Simulation summary

With PBEsol+D3(BJ), we obtain for PbCdRbCs (space group Ama2, no. 40) (remark: doubtful: it includes the strain energy of another functional's geometry) an energy of mixing ΔE_mix (reference states: Cs2CdPb and Rb2CdPb, both in space group Cmcm) of 3.058 meV/atom.